Computed values

MgTa2O6 (P42/mnm) (temperature: 300) was studied in Boltzmann equation in PET-OMAD, on a structure that the potential relaxed and DFT didn't, where its average phonon thermal conductivity at 300 K from Boltzmann transport with an ML potential equals 7.60 W/(m K), its mean phonon thermal conductivity κ$_{ph}$ at 300 K for isotopically pure material (Boltzmann transport, machine-learned force field) equals 7.62 W/(m K), its mean frequency-normalised phonon linewidth at 300 K from MLIP-based Boltzmann transport equals 2.54 %, its relative weight of the Wigner coherence term in κ$_{lat}$ at 300 K (BTE with an ML interatomic potential) equals 6.29 %, its τ$_{4ph}$⁻¹/τ$_{tot}$⁻¹ for heat-carrying phonons at T = 300 K (machine-learned potential, Boltzmann equation) equals 8.6 % and its phonon MFP at 50% of cumulative κ$_L$ at 300 K from the Boltzmann transport equation with an MLIP equals 28.9 nm.